First-principles data

formula	space group	case	theory	real part of the complex refractive index at 589 nm with excitonic effects
trigonal Sc2InN3	P-3m1, No. 164	8 GPa	G0W0+BSE	3.102